- amorphous In-Zn-O with In:Zn = 5:1, In atom (bonded to 6 O; 3.67 Å from the defect) at an O vacancy (charge +2; the missing O was bonded to 3 In; nearest metals In at 2.3 Å, In at 2.5 Å, In at 3.2 Å, In at 3.6 Å and In at 3.7 Å): r²SCAN (remark: such values missed their lab check, which had only other elements; a learned potential made the glass; includes a lasting rearrangement of the glass) QCC C_Q for In-115 -276 MHz, EFG asymmetry parameter η 0.71
- amorphous In-Ga-O with In:Ga = 2:1, In atom (bonded to 6 O; to 7 O without the defect; 3.15 Å from the defect) at interstitial H (charge -1; as a hydroxyl; nearest metals Ga at 2.4 Å, In at 2.6 Å, Ga at 2.8 Å, In at 3.0 Å and In at 3.1 Å): LAK on r2SCAN geometries (remark: such values missed their lab check, which had only other elements; a learned potential made the glass; metals trap two of the electrons, and in HSE06 such forms are almost never as stable as charge +1) QCC C_Q for In-115 310 MHz
- amorphous In-Zn-O with In:Zn = 1:2, In atom (bonded to 4 O; 3.68 Å from the defect) at an O vacancy holding one H (charge +1; as H on metal; the missing O was bonded to 1 In and 3 Zn; nearest metals Zn at 1.7 Å, In at 1.9 Å, Zn at 2.2 Å, Zn at 2.7 Å and In at 3.3 Å): HSE06 on r2SCAN geometries (remark: such values missed their lab check, which had only other elements; a learned potential made the glass; the sign means little, as η is near 1) QCC C_Q for In-115 182 MHz
- amorphous In-Zn-O with In:Zn = 2:1, In atom (bonded to 5 O at 2.08 to 2.29 Å), defect-free quenched configuration #4: HSE06 on r2SCAN geometries (remark: such values missed their lab check, which had only other elements; a learned potential made the glass) QCC C_Q for In-115 -293 MHz
- amorphous phase of In-Ga-Zn-O with 2:1:1 cation stoichiometry, In atom (bonded to 6 O at 2.10 to 2.32 Å), defect-free quenched configuration #8: HSE06 on r2SCAN geometries (remark: such values missed their lab check, which had only other elements; a learned potential made the glass) QCC C_Q for In-115 57 MHz
- amorphous phase of In-Ga-Zn-O with 5:1:3 cation stoichiometry, In atom (bonded to 6 O; 2.71 Å from the defect) at interstitial H (charge +1; as a hydroxyl; nearest metals Zn at 2.6 Å, In at 2.6 Å, In at 2.7 Å, In at 2.7 Å and In at 2.8 Å): HSE06 on r2SCAN geometries (remark: such values missed their lab check, which had only other elements; a learned potential made the glass) QCC C_Q for In-115 -126 MHz
- amorphous phase of In-Ga-Zn-O with 3:1:1 cation stoichiometry, In atom (bonded to 6 O; 3.92 Å from the defect) at interstitial H (charge +1; as a hydroxyl; nearest metals Zn at 2.3 Å, In at 2.6 Å, In at 2.6 Å, In at 2.6 Å and In at 3.0 Å): HSE06 on r2SCAN geometries (remark: such values missed their lab check, which had only other elements; a learned potential made the glass; the structure isn't a minimum in HSE06; includes a lasting rearrangement of the glass) QCC C_Q for In-115 -330 MHz
- amorphous In-Ga-O with In:Ga = 1:2, In atom (with a share of the trapped electrons; neighbours O at 2.10, 2.10 and 2.19 Å; nearest metal Ga at 2.67 Å; 1.67 Å from the defect) at an O vacancy (charge 0; the missing O was bonded to 1 In and 2 Ga; nearest metals In at 1.7 Å, Ga at 1.8 Å, Ga at 2.8 Å, Ga at 3.1 Å and In at 3.3 Å): LAK on r2SCAN geometries (remark: such values missed their lab check, which had only other elements; a learned potential made the glass; includes a lasting rearrangement of the glass) QCC C_Q for In-115 -346 MHz, EFG asymmetry parameter η 0.82
- amorphous phase of In-Ga-Zn-O with 4:1:1 cation stoichiometry, In atom (bonded to 5 O and 1 H; to 6 O without the defect; 2.03 Å from the defect) at an O vacancy holding two H (charge +2; as one H on metal and a hydroxyl; the missing O was bonded to 4 In; nearest metals In at 2.1 Å, In at 2.3 Å, In at 2.5 Å, In at 2.6 Å and Ga at 3.3 Å): LAK on r2SCAN geometries (remark: such values missed their lab check, which had only other elements; a learned potential made the glass) QCC C_Q for In-115 -179 MHz
- amorphous phase of In-Ga-Zn-O with 1:2:1 cation stoichiometry, In atom (bonded to 7 O at 2.17 to 2.59 Å), defect-free quenched configuration #7: r²SCAN (remark: such values missed their lab check, which had only other elements; a learned potential made the glass) QCC C_Q for In-115 150 MHz, EFG asymmetry parameter η 0.46
- amorphous In-Ga-O with In:Ga = 1:5, In atom (bonded to 6 O; 3.07 Å from the defect) at interstitial H (charge +1; as a hydroxyl; nearest metals Ga at 2.4 Å, In at 2.6 Å, Ga at 2.7 Å, Ga at 2.9 Å and Ga at 3.0 Å): HSE06 on r2SCAN geometries (remark: such values missed their lab check, which had only other elements; a learned potential made the glass) QCC C_Q for In-115 -188 MHz
- amorphous In-Ga-Zn oxide (In:Ga:Zn = 3:2:1), In atom (bonded to 6 O at 2.10 to 2.36 Å), defect-free, quenched sample 8: HSE06 on r2SCAN geometries (remark: such values missed their lab check, which had only other elements; a learned potential made the glass) QCC C_Q for In-115 253 MHz
- amorphous In-Ga-O with In:Ga = 3:1, In atom (bonded to 6 O; 3.28 Å from the defect) at interstitial H (charge +1; as a hydroxyl; nearest metals In at 2.6 Å, In at 2.6 Å, In at 2.6 Å, In at 2.8 Å and In at 3.2 Å): LAK on r2SCAN geometries (remark: such values missed their lab check, which had only other elements; a learned potential made the glass; includes a lasting rearrangement of the glass) QCC C_Q for In-115 214 MHz
- amorphous In-Ga-Zn oxide (In:Ga:Zn = 2:1:2), In atom (bonded to 6 O; 2.64 Å from the defect) at interstitial H (charge +1; as a hydroxyl; nearest metals Zn at 2.4 Å, Zn at 2.4 Å, In at 2.5 Å, In at 2.6 Å and Ga at 2.7 Å): LAK on r2SCAN geometries (remark: such values missed their lab check, which had only other elements; a learned potential made the glass) QCC C_Q for In-115 -71 MHz
- amorphous phase of In-Ga-Zn-O with 10:1:1 cation stoichiometry, In atom (bonded to 6 O; 2.63 Å from the defect) at interstitial H (charge -1; as a hydroxyl; nearest metals In at 2.6 Å, In at 2.6 Å, In at 2.7 Å, In at 2.8 Å and In at 3.1 Å): LAK on r2SCAN geometries (remark: such values missed their lab check, which had only other elements; a learned potential made the glass; it may ionize in a larger cell; metals trap two of the electrons, and in HSE06 such forms are almost never as stable as charge +1; the sign means little, as η is near 1) QCC C_Q for In-115 118 MHz
- a-In$_{2}$O$_{3}$, In atom (bonded to 6 O; 2.68 Å from the defect) at interstitial H (charge -1; as a hydroxyl; nearest metals In at 2.6 Å, In at 2.7 Å, In at 2.7 Å, In at 2.9 Å and In at 3.5 Å): HSE06 on r2SCAN geometries (remark: such values missed their lab check, which had only other elements; a learned potential made the glass; it may ionize in a larger cell; metals trap two of the electrons, and in HSE06 such forms are almost never as stable as charge +1; includes a lasting rearrangement of the glass) QCC C_Q for In-115 253 MHz
- melt-quenched amorphous InGaZnO$_{4}$ (quench rate 3 K/ps), In atom (bonded to 5 O; to 6 O without the defect; 2.00 Å from the defect) at an O vacancy (charge +2; the missing O was bonded to 2 In and 1 Ga; nearest metals In at 2.0 Å, Ga at 2.1 Å, Ga at 2.5 Å, In at 2.7 Å and Ga at 3.3 Å): LAK on r2SCAN geometries (remark: such values missed their lab check, which had only other elements; a learned potential made the glass) QCC C_Q for In-115 321 MHz
- amorphous In-Zn-O with In:Zn = 1:1, In atom (bonded to 5 O; to 6 O without the defect; 3.53 Å from the defect) at an O vacancy (charge +2; the missing O was bonded to 3 In and 1 Zn; nearest metals In at 2.0 Å, Zn at 2.2 Å, In at 2.4 Å, In at 2.5 Å and In at 3.5 Å): LAK on r2SCAN geometries (remark: such values missed their lab check, which had only other elements; a learned potential made the glass; the sign means little, as η is near 1) QCC C_Q for In-115 184 MHz
- amorphous In-Ga-Zn oxide (In:Ga:Zn = 2:3:1), In atom (bonded to 5 O; to 4 O without the defect; 2.80 Å from the defect) at interstitial H (charge -1; as a hydroxyl; nearest metals Ga at 2.3 Å, In at 2.8 Å, In at 2.8 Å, In at 2.9 Å and Ga at 2.9 Å): HSE06 on r2SCAN geometries (remark: such values missed their lab check, which had only other elements; a learned potential made the glass; metals trap two of the electrons, and in HSE06 such forms are almost never as stable as charge +1; includes a lasting rearrangement of the glass) QCC C_Q for In-115 -320 MHz
- amorphous In-Ga-O with In:Ga = 1:1, In atom (bonded to 5 O; 2.80 Å from the defect) at interstitial H (charge +1; as a hydroxyl; nearest metals In at 2.7 Å, In at 2.7 Å, In at 2.8 Å, Ga at 3.0 Å and Ga at 3.4 Å): HSE06 on r2SCAN geometries (remark: such values missed their lab check, which had only other elements; a learned potential made the glass) QCC C_Q for In-115 311 MHz
- amorphous phase of In-Ga-Zn-O with 2:1:3 cation stoichiometry, In atom (bonded to 6 O at 2.10 to 2.39 Å), defect-free quenched configuration #3: r²SCAN (remark: such values missed their lab check, which had only other elements; a learned potential made the glass) QCC C_Q for In-115 140 MHz, EFG asymmetry parameter η 0.61
- amorphous phase of In-Ga-Zn-O with 4:2:3 cation stoichiometry, In atom (bonded to 5 O; 2.78 Å from the defect) at an O vacancy with one H 2.7 Å away (charge -1; as H on metal; the missing O was bonded to 1 In, 1 Ga and 1 Zn; the metals nearest to the vacant site are Zn at 1.8 Å, In at 1.8 Å, In at 2.8 Å, In at 2.9 Å and Ga at 3.1 Å): r²SCAN (remark: such values missed their lab check, which had only other elements; a learned potential made the glass; metals trap two of the electrons, and in HSE06 such forms are almost never as stable as charge +1) QCC C_Q for In-115 352 MHz, EFG asymmetry parameter η 0.27
- amorphous phase of In-Ga-Zn-O with 5:1:6 cation stoichiometry, In atom (bonded to 6 O; to 5 O without the defect; 3.72 Å from the defect) at an O vacancy (charge +2; the missing O was bonded to 3 In and 1 Ga; nearest metals In at 2.4 Å, In at 2.5 Å, Ga at 2.6 Å, In at 2.8 Å and Zn at 3.4 Å): LAK on r2SCAN geometries (remark: such values missed their lab check, which had only other elements; a learned potential made the glass) QCC C_Q for In-115 257 MHz
- amorphous In-Zn oxide (In:Zn = 1:3), In atom (bonded to 5 O; 3.85 Å from the defect) at an O vacancy holding one H (charge -1; as H on metal; the missing O was bonded to 3 In and 1 Zn; nearest metals In at 1.6 Å, In at 2.0 Å, Zn at 2.3 Å, In at 2.7 Å and In at 3.6 Å): LAK on r2SCAN geometries (remark: such values missed their lab check, which had only other elements; a learned potential made the glass; it may ionize in a larger cell; metals trap two of the electrons, and in HSE06 such forms are almost never as stable as charge +1) QCC C_Q for In-115 221 MHz